Q: What does CCSD(T)//ωB97X-D3(BJ) give for the gas-phase DI process e⁻ + C2H5I → 2e⁻ + CH2I⁺ + CH3 (parent molecule: iodoethane)?
A: The reaction threshold energy from thermochemistry at 0 K is 12.03 eV.